DFT results

* monoclinic ZrO$_2$ (space group P2$_1$/c), gallium substituting for zirconium paired with germanium substituting for zirconium, charge 0, spin 1/2, about C1 symmetry, nucleus: Zr with 7 O at 2.09 to 2.25 Å, 3.36 Å from the atom with the most spin: HSE06 (remark: a lower, rearranged state exists; the isotropic part is numerically unsure by about 3 MHz; the isotropic part lacks core polarization) isotropic ⁹¹Zr hyperfine coupling a 4.54 MHz
* HfZrO4 (space group Pc), Al on Hf's site next to N on O's site, polar orthorhombic phase, Hf and Zr in alternate (001) planes, charge +3, spin 1/2, on the O site with 2 Hf and 1 Zr at a mean 2.11 Å, about C1 symmetry, nucleus: Zr with 7 O at 2.09 to 2.28 Å, 3.19 Å from the atom with the most spin: DD-PBE0 on HSE06 geometries (remark: the isotropic part is numerically unsure by about 3 MHz; the isotropic part lacks core polarization) isotropic ⁹¹Zr hyperfine coupling a -8.93 MHz